First-principles data

compound; space group; system; method; remark; result
intermetallic CdGa₂; I4/mmm; -; DFT-PBEsol; -; "elastic stiffness constant C44 10.58 GPa; Hill-averaged Poisson ratio 0.425; longitudinal acoustic velocity (polycrystalline average) 3.103 km/s; aggregate shear-wave velocity VS 1.120 km/s; elastic Debye temperature θD 141.8 K"
magnesium vanadium nitride (MgVN₂); R3̄m; ferromagnetic order; DFT-r2SCAN; doubtful; "elastic stiffness constant C44 144.3 GPa; Hill-averaged Poisson ratio 0.199; longitudinal acoustic velocity (polycrystalline average) 9.754 km/s; aggregate shear-wave velocity VS 5.979 km/s; elastic Debye temperature θD 937.3 K"
YZrN2; P4/mmm; -; PET-OMat-S (machine-learned potential); -; "elastic stiffness constant C44 131.8 GPa; Hill-averaged Poisson ratio 0.208; longitudinal acoustic velocity (polycrystalline average) 7.589 km/s; aggregate shear-wave velocity VS 4.606 km/s; elastic Debye temperature θD 640.2 K"
LiNaAl2Se4; I-42m; on the lattice of LiAgAl2Se4; PET-MAD-S 1.6 (machine-learned potential); -; "elastic stiffness constant C44 8.00 GPa; Hill-averaged Poisson ratio 0.374; longitudinal acoustic velocity (polycrystalline average) 4.303 km/s; aggregate shear-wave velocity VS 1.932 km/s; elastic Debye temperature θD 225.8 K"
intermetallic Ir₄AgGa₃; P4/mmm; -; PET-MAD-S 1.6 (machine-learned potential); -; "elastic stiffness constant C44 81.58 GPa; Hill-averaged Poisson ratio 0.344; longitudinal acoustic velocity (polycrystalline average) 4.383 km/s; aggregate shear-wave velocity VS 2.138 km/s; elastic Debye temperature θD 294.9 K"
manganese tin chloride (MnSnCl₆); P312; with the lattice vectors of MgSnCl₆; DFT-PBEsol; -; "elastic stiffness constant C44 20.12 GPa; maximum local spin moment 4.338 μB; Hill-averaged Poisson ratio 0.281; longitudinal acoustic velocity (polycrystalline average) 4.166 km/s; aggregate shear-wave velocity VS 2.298 km/s; elastic Debye temperature θD 268.7 K"
ordered GeS₀.₂₅Te₀.₇₅; R3m; -; DFT-PBEsol; -; "elastic stiffness constant C44 47.22 GPa; Hill-averaged Poisson ratio 0.232; longitudinal acoustic velocity (polycrystalline average) 3.807 km/s; aggregate shear-wave velocity VS 2.249 km/s; elastic Debye temperature θD 253.9 K"
strontium iridium phosphide (SrIr₄P₃); P4/mmm; -; PET-OMat-S (machine-learned potential); -; "elastic stiffness constant C44 12.85 GPa; Hill-averaged Poisson ratio 0.344"
calcium yttrium palladium arsenide (CaYPd₂As₂); P3̄m1; -; PET-OMat-S (machine-learned potential); -; "elastic stiffness constant C44 25.02 GPa; Hill-averaged Poisson ratio 0.351; longitudinal acoustic velocity (polycrystalline average) 4.184 km/s; aggregate shear-wave velocity VS 2.006 km/s; elastic Debye temperature θD 242.4 K"
Li₂MnGeSe₄; I4̄2m; -; PET-OMat-S (machine-learned potential); -; "elastic stiffness constant C44 16.92 GPa; Hill-averaged Poisson ratio 0.312; longitudinal acoustic velocity (polycrystalline average) 3.773 km/s; aggregate shear-wave velocity VS 1.972 km/s; elastic Debye temperature θD 227.0 K"
Lu₂NBi; P4/nmm; -; DFT-PBEsol; -; "elastic stiffness constant C44 20.97 GPa; Hill-averaged Poisson ratio 0.361"
ordered Hg₀.₇₅Zn₀.₂₅S₀.₅Te₀.₅; P3m1; -; DFT-PBEsol; -; "elastic stiffness constant C44 12.11 GPa; Hill-averaged Poisson ratio 0.364; longitudinal acoustic velocity (polycrystalline average) 3.132 km/s; aggregate shear-wave velocity VS 1.446 km/s; elastic Debye temperature θD 159.3 K"